SiBr₃N(CH₃)₂/HfSi(210) (Si termination, lattice parameters b < c < a) | detailed balance with unit sticking on optB88-vdW//rev-vdW-DF2 (remark: the same calculation in rev-vdW-DF2 missed its lab check on binding energies) | log10 of the rate constant for desorption in s⁻¹ at 200 °C: 5.4 | log10 of the rate constant for desorption in s⁻¹ at 300 °C: 7.5 | log10 of the rate constant for desorption in s⁻¹ at 400 °C: 9.0